ordered GaAs0.25Sb0.75 (R3m), arsenic-site silicon, substituted fraction x = 1/4 / GGA-PBE (remark: doubtful) / mean density of states in a window of roughly ±0.4 eV centred on E_F: 0.123 states/eV per atom